Calculations on tetragonal Mo4Cr5 (space group I4/mmm, tetragonal) with MS1 (remark: doubtful: it includes the strain energy of another functional's geometry) yield a formation energy of 0.20 eV per atom. Calculations on In6Al3GaP4As6 (space group Pm) with GGA-PBEsol yield a formation energy of -0.26 eV per atom. With GGA-PBEsol, we obtain for tetragonal Zr2PdGe2 (space group P4/mbm, tetragonal) a formation energy of -0.87 eV per atom. Calculations on AgInSO (space group P2/m) with HSE (remark: doubtful: the cell's symmetry or starting geometry may have kept it from a lower structure) yield a formation energy of -0.68 eV per atom.